We ran rVV10 on MnCoSe2 (#115) (remark: doubtful) and found that its formation energy from the elements is -0.3 eV atom⁻¹.
When ordered Cd0.75Hg0.25Se0.25S0.75 (#38) is calculated with PBEsol, the formation energy from the elements is -0.5 eV atom⁻¹.
When ordered ZrIn0.5Al0.5 (#47) is calculated with r2SCAN, the formation energy from the elements is -0.4 eV atom⁻¹.
Experimentally, CaHfO3 (Pnma) has a formation enthalpy of -425.1 kcal/mol, or -3.687 eV/atom (298 K). We ran r2SCAN on CaHfO3 (#148) and found that its formation energy from the elements is -3.6 eV atom⁻¹.
When LuNbO4 (#141) is calculated with HSE06 (remark: doubtful: two programs disagree under PBEsol), the formation energy from the elements is -3.2 eV atom⁻¹.
We ran LDA on a 2D slab of BiRhBr6 (#5) (1 layer) (remark: doubtful: it includes the strain energy of another functional's geometry) and found that its formation energy from the elements is -0.8 eV atom⁻¹.
We ran PET-OMAD-S (machine-learned potential) on Sc2PtPdGa4 (#38) and found that its formation energy from the elements is -0.9 eV atom⁻¹.
We ran r2SCAN+rVV10 on SnPt2S6 (C2/m) (remark: doubtful: it includes the strain energy of another functional's geometry) and found that its formation energy from the elements is -0.6 eV atom⁻¹.
Experiment gives Li2O (Fm-3m) a formation enthalpy of -596 kJ/mol (298 K). When Li2O (#136) is calculated with HSE06, the formation energy from the elements is -1.8 eV atom⁻¹.
We ran MACE-MPA-0 (machine-learned potential) on PbAl2TiO6 (#15) and found that its formation energy from the elements is -2.7 eV atom⁻¹.
We ran r2SCAN on ScNi4Au (#216) and found that its formation energy from the elements is -0.4 eV atom⁻¹.
We ran r2SCAN on Al4GaNP4 (#44) and found that its formation energy from the elements is -0.7 eV atom⁻¹.
When ordered LaAs0.8Sb0.2 (#12) is calculated with r2SCAN (remark: doubtful: it includes the strain energy of another functional's geometry), the formation energy from the elements is -1.8 eV atom⁻¹.
When GdScSi (#139) is calculated with r2SCAN (remark: doubtful: it includes the strain energy of another functional's geometry), the formation energy from the elements is -0.7 eV atom⁻¹.
We ran r2SCAN+rVV10 on Hf2TiSnZn2N2 (#38) (remark: doubtful: it includes the strain energy of another functional's geometry) and found that its formation energy from the elements is -0.6 eV atom⁻¹.
We ran r2SCAN+SOC on YScPd (#189) (remark: doubtful: it includes the strain energy of another functional's geometry) and found that its formation energy from the elements is -0.7 eV atom⁻¹.
When MnTiVS4 (Cm) is calculated with PET-OMat-S (machine-learned potential), the formation energy from the elements is -1.0 eV atom⁻¹.
We ran PET-OMat-S (machine-learned potential) on CaC6 (#194) and found that its formation energy from the elements is -0.1 eV atom⁻¹.
We ran MS-B86bl on ordered CdS0.6Se0.4 (#71) (remark: doubtful: it includes the strain energy of another functional's geometry) and found that its formation energy from the elements is -0.4 eV atom⁻¹.
We ran LDA on Mg2PdSn2 (#141) (remark: doubtful: it includes the strain energy of another functional's geometry) and found that its formation energy from the elements is -0.4 eV atom⁻¹.
When HgHI (#1) is calculated with r2SCAN+D3(BJ), the formation energy from the elements is -0.3 eV atom⁻¹.
When Ta5W4Ru (P4/mmm) is calculated with SCAN+rVV10 (remark: doubtful: it includes the strain energy of another functional's geometry), the formation energy from the elements is -0.2 eV atom⁻¹.
When RhSn (#194) is calculated with HSE06 (remark: doubtful: it includes the strain energy of another functional's geometry), the formation energy from the elements is -0.6 eV atom⁻¹.
When Ru3Ir (P-6m2) is calculated with vdW-DF-cx (remark: doubtful: it includes the strain energy of another functional's geometry), the formation energy from the elements is 0.0 eV atom⁻¹.
We ran HSE06 on ordered Li3Ta0.5Nb0.5O4 (#6) and found that its formation energy from the elements is -2.6 eV atom⁻¹.
When a sheet of Mo3S5Te (Cm) (1 layer) is calculated with r2SCAN+SOC (remark: doubtful: it includes the strain energy of another functional's geometry), the formation energy from the elements is -0.8 eV atom⁻¹.
In the lab, WO3 (P21/c) shows a formation enthalpy of -201.45 kcal/mol (298 K, yellow form). When hexagonal WO3 (P6/mmm) is calculated with PBEsol, the formation energy from the elements is -2.2 eV atom⁻¹.
When D019 WIr3 (P63/mmc) is calculated with LDA (remark: doubtful: it includes the strain energy of another functional's geometry), the formation energy from the elements is -0.4 eV atom⁻¹.
We ran r2SCAN+D3(BJ) on HfVSe3Te (Pm) and found that its formation energy from the elements is -1.0 eV atom⁻¹.
We ran HSE06 on BaMo2O6 (#12) (remark: doubtful: it includes the strain energy of another functional's geometry) and found that its formation energy from the elements is -2.3 eV atom⁻¹.
We ran r2SCAN on MnFe3Co (#8) (remark: doubtful) and found that its formation energy from the elements is 0.0 eV atom⁻¹.
When Zr2NbSe6 (#12) is calculated with LDA (remark: doubtful: it includes the strain energy of another functional's geometry), the formation energy from the elements is -1.2 eV atom⁻¹.